Simulation summary

stannite Cu2ZnSiTe4 (I-42m), (001) surface
functional: DFT (r2SCAN)
surface energy γ: 0.38 J m⁻²

MnGa2 (#2), (001) surface
functional: DFT (r2SCAN)
surface energy γ: 0.89 J m⁻²

Ca7Cu8NiO16 (#38), (100) surface
functional: DFT (r2SCAN)
remark: may be polar
surface energy γ: 1.21 J m⁻²

GdIn12Al3F24 (#69), (010) surface
functional: DFT (r2SCAN)
remark: perhaps lowered by a distortion
surface energy γ: 0.04 J m⁻²

Ru3OsGeSi3 (#4), (011) surface
functional: DFT (r2SCAN)
remark: may be polar
surface energy γ: 2.20 J m⁻²

ordered Ga0.5Al0.5Sb (#160), (11-26) surface
functional: r2SCAN+rVV10
surface energy γ: 0.81 J m⁻²

CuP15 (#4), (021) surface
functional: DFT (r2SCAN)
surface energy γ: 0.12 J m⁻²

CsTaTeO6 (#74), (110) surface
functional: DFT (r2SCAN)
surface energy γ: 1.23 J m⁻²

SrCa2SbI3 (P4/mmm), (210) surface
functional: DFT (r2SCAN)
surface energy γ: 0.35 J m⁻²

WPt2 (#71), (015) surface
functional: DFT-PBEsol
surface energy γ: 2.81 J m⁻²

OsSi2P4 (#7), (11-2) surface
functional: DFT (r2SCAN)
remark: may be polar
surface energy γ: 1.59 J m⁻²

Sc2Hf3Ir3Cu2Sn2Sb3 (#156), (01-16) surface
functional: DFT (r2SCAN)
surface energy γ: 1.60 J m⁻²

Ni10Pd5In5N3 (#123), (001) surface, no spin
functional: DFT (r2SCAN)
surface energy γ: 1.27 J m⁻²

MgCd2ZnTe4 (#115), (001) surface
functional: DFT (r2SCAN)
surface energy γ: 0.34 J m⁻²

NaScSe2 (#166), (10-14) surface
functional: DFT (r2SCAN)
surface energy γ: 0.40 J m⁻²

GaAlSe3 (#159), (10-10) surface
functional: r2SCAN+rVV10
surface energy γ: 0.63 J m⁻²